DFT results

[DFT-r2SCAN] Y2Ni4ZnGa3 (space group P-4m2, tetragonal): net spin moment = 0.00 μB per atom
[DFT-r2SCAN] Sr3Ga2Si4 (space group C2/m, monoclinic) (remark: metallic, and in good metals electrons carry most of the heat): B/G = 1.45, speed of longitudinal sound waves = 5.05 km s⁻¹, shear wave velocity = 3.02 km s⁻¹, average sound velocity = 3.35 km s⁻¹, characteristic Debye temperature Θ = 348 K, amorphous limit of the lattice thermal conductivity = 0.75 W m-1 K-1
[DFT-r2SCAN] V6GaSi (space group Pm-3, cubic): CIE 1976 lightness = 82, color coordinate a* = 0.00, CIELAB b* = 1, CIELAB chroma = 1
[DFT-r2SCAN] ordered Ba0.5Ca0.5RhIn2 (space group Amm2, orthorhombic): indium 5p occupation number per atom = 2.3, centroid of the occupied In 5p PDOS (EF = 0) = -2.57 eV
[DFT-r2SCAN] VNiRhIr (space group Pmmm, orthorhombic): R at λ = 450 nm = 69 %, R at λ = 550 nm = 71 %, R at λ = 633 nm = 71 %, R at λ = 650 nm = 71 %
[DFT-r2SCAN] La4Ir3 (space group I-43d, cubic) (remark: metallic, and in good metals electrons carry most of the heat): B/G = 3.73, speed of longitudinal sound waves = 3.09 km s⁻¹, shear wave velocity = 1.37 km s⁻¹, average sound velocity = 1.55 km s⁻¹, characteristic Debye temperature Θ = 156 K, amorphous limit of the lattice thermal conductivity = 0.37 W m-1 K-1
[DFT-r2SCAN] BaAg2GaO4 (space group I222): calculated band-gap energy = 0.00 eV
[DFT-r2SCAN] K2Ag4Se3 (space group C2/m, monoclinic): bulk elastic modulus = 33 GPa
[r2SCAN+rVV10 shifted to the HSE06 gap] C15H14O6 (space group P21): photon energy at which the direct absorption coefficient reaches 1 μm⁻¹ = 4.87 eV, calculated absorption threshold measured from the band-gap energy = 0.05 eV, photon energy at which the direct absorption coefficient reaches 10 μm⁻¹ = 4.91 eV, direct optical absorption coefficient α at λ = 589 nm = 0.00 per μm, ideal solar cell efficiency η (thickness L = 0.5 μm, direct absorption) = 0.0 %
[DFT-r2SCAN] Sr-122 (SrFe2As2) (space group I4/mmm, tetragonal): CIE 1976 lightness = 73, color coordinate a* = 0.00, CIELAB b* = 2, CIELAB chroma = 2
[r2SCAN+rVV10] CsBa2Br5 (space group P2_1/c, monoclinic): second-order elastic constant C46 = 0.3 GPa
[DFT-r2SCAN] SrTmCuSe3 (space group Cmcm, orthorhombic): thulium 5d occupation number per atom = 1.9, copper 3d occupation number per atom = 9.8, DOS-weighted average of E − E_VBM over occupied Cu 3d states = -1.94 eV, selenium 4p occupation number per atom = 5.0, DOS-weighted average of E − E_VBM over occupied Se 4p states = -2.89 eV